crystal	symmetry	case	method	remark	result
Ir3Ru	No. 12	-	r2SCAN	-	cell parameter a 5.412 angstrom; length of lattice vector b 5.412 angstrom; lattice parameter c 8.123 angstrom
MnLiAsO5	No. 2	neutral antisite As on the Mn sublattice (AsMn) (site 1 of 2), supercell size: 32 atoms, reference: pure elements	PBEsol	doubtful: two programs disagree under PBEsol	defect formation enthalpy ΔHf 1.70 eV
CdMgS2 (100) surface	No. 115	t_film = 10.2 Å	HLE17	-	ionization potential (IP) 7.46 eV
Mn2GeBr6	No. 12	Te dopant on a Br site (TeBr) (next to 2 Ge and 1 Mn), site fraction 1/24	rVV10	-	theoretical largest eigenvalue gap in the neighborhood of the Fermi level 0.810 eV; theoretical energy gap between occupied and unoccupied states 0.317 eV
IrAsTe	No. 198	-	r2SCAN	-	atomic volume 19.9 Å³ per atom
TaCuSrS4	No. 11	neutral S vacancy (VS) (site 2 of 3), 28-atom simulation cell	DD-RSH-CAM	-	theoretical largest eigenvalue gap in the neighborhood of the Fermi level 2.952 eV; theoretical energy gap between occupied and unoccupied states 2.952 eV
Bi4HgZnRb4Cs4	No. 12	-	PBEsol	-	atomic volume 52.0 Å³ per atom
Cs2K2TeSe	Imma	-	SOGGA11	doubtful: it relaxed to a cell whose proportions differ from the given one's by over 8%	enthalpy of mixing ΔH_mix from the P4/nmm end members CsKSe and CsKTe 4.827 meV/atom
V2Ti2Ta3C7	No. 166	Ge dopant on a C site (Ge_{C}) (next to 3 Ta and 3 Ti), 4.76% Ge substitution	optB88-vdW	-	DOS within ~0.4 eV of EF 0.375 states/eV per atom
Cd5SeS2Te2	Cm	-	r2SCAN	-	atomic volume 29.7 Å³ per atom
AlCrF6	No. 148	Hg dopant on an Al site (HgAl), site fraction 1/4	r2SCAN	-	M_tot per cell 11 Bohr magnetons; highest spin moment of any atom 2.542 Bohr magnetons
Ni7Co5Fe4	No. 10	neutral Fe vacancy (VFe) (site 3 of 4), supercell size: 32 atoms, reference: pure elements	MACE-MPA-0 (machine-learned potential)	-	defect formation enthalpy ΔHf 1.93 eV
GaCoFeTi (110) surface	No. 216	t_film = 6.1 Å	r2SCAN	doubtful	surface energy γ 2.25 J/m2
NiMg2Br6	No. 12	-	HSE06	doubtful	theoretical largest eigenvalue gap in the neighborhood of the Fermi level 3.544 eV
ZrSeTe	No. 186	nanosheet, layer count 1	mBEEF	-	conduction band minimum below the vacuum level 5.03 eV
MgHf4S8	C2/m	neutral Mg-on-Hf antisite (site 1 of 2), 26-atom cell	PBEsol	-	DOS within ~0.4 eV of EF 0.262 states/eV per atom
CuAgCs2O4 (010) surface	No. 38	t_film = 7.8 Å	HISS	-	theoretical lowest direct bandgap 3.579 eV
RhNbTaTi	No. 99	-	r2SCAN	-	cell parameter a 3.192 angstrom; lattice parameter c 6.463 angstrom; ρ_calc 10.71 g cm⁻³; nearest-neighbor distance averaged over all atoms 2.761 angstrom; closest atom–atom distance 2.756 angstrom
CoSb2O3Br2	-	sheet	vdW-DF2	not the ground state	highest spin moment of any atom 2.495 Bohr magnetons
1T-vanadium disulfide	-	Sn dopant on a S site (Sn_{S}), site fraction 1/18	rVV10	-	DOS within ~0.4 eV of EF 0.614 states/eV per atom; degree of spin polarisation around EF 3.64 %; M_tot per cell 3.958 Bohr magnetons; highest spin moment of any atom 0.957 Bohr magnetons
Ni3Pt2Co (10-10) surface	No. 164	t_film = 4.6 Å	HSE06	doubtful: the run may have ended in a false, metastable or unconverged electronic or spin state	highest spin moment of any atom 2.445 Bohr magnetons
MgRu2B2	P4/mbm	Cu substituting for Ru, 1 in 12	r2SCAN+rVV10	-	DOS within ~0.4 eV of EF 0.303 states/eV per atom
CuRu2Nb	No. 123	Fe dopant on a Ru site (FeRu), site fraction 1/16	r2SCAN	-	degree of spin polarisation around EF -4.76 %; M_tot per cell 8.632 Bohr magnetons; highest spin moment of any atom 2.873 Bohr magnetons
Hf2ZrSnSe8	P2/m	Sb substituting for Se (site 3 of 4), 1 in 16	optB86b-vdW	doubtful: it includes the strain energy of another functional's geometry	ΔE_sub 1.41 eV
Ti3WRu4	R-3m	-	PBEsol	-	atomic volume 14.3 Å³ per atom
BiSc2SbO8 (010) surface	No. 65	t_film = 6.9 Å	PBEsol	-	ionization potential (IP) 7.45 eV
Al5Co4Ir (110) surface	No. 123	t_film = 8.1 Å	vdW-DF3-opt1	doubtful	DOS within ~0.2 eV of EF 0.677 states/eV per atom
SnV8 (101) surface	No. 139	t_film = 11.5 Å	HSE06	-	DOS within ~0.2 eV of EF 0.577 states/eV per atom
Au2Rb4O	No. 12	-	r2SCAN+D3(BJ)	-	theoretical band gap 0.82 eV
Al2CoS4	No. 141	Hg dopant on an Al site (HgAl), site fraction 1/8	GAM	not the ground state	ΔE_sub 2.89 eV
VCoO4 (001) surface	No. 12	t_film = 11.8 Å	r2SCAN+rVV10	doubtful: it includes the strain energy of another functional's geometry	surface energy γ 1.21 J/m2
PbBa2Br3I3	No. 189	-	r2SCAN-L	-	atomic volume 35.6 Å³ per atom